We ran r2SCAN on ZrTi₅Ga₂N₂ (Amm2, no. 38) and found that its lowest optical phonon at the zone centre (negative if imaginary) is 135.9 cm⁻¹.
When Pb₄SnS₄Se (R3̄m, no. 166) (ε_biax = +2% in the (0001) plane) is calculated with HISS, the calculated band gap is 0.50 eV.
We ran TM on NaIn₂GaI₄ (P2/m, no. 10) (-1.5% [001] uniaxial strain) (remark: doubtful: the differences between the cells may be largely numerical noise or rounding) and found that its volume is 36.6 Å³ per atom.
We ran PBEsol on RbCaSbI6 (P312) (remark: doubtful) and found that its hole mass (harmonic mean over directions) is 5.729 m_e.